[PET-MAD-S 1.6 (machine-learned potential)] MgZn4S5 (I-4m2, no. 119): shear modulus (Hill average) = 30.76 GPa, Young's modulus (Hill average) = 80.78 GPa, elastic constant C11 = 122.6 GPa, elastic constant C12 = 33.01 GPa, elastic constant C13 = 59.59 GPa, elastic constant C33 = 98.29 GPa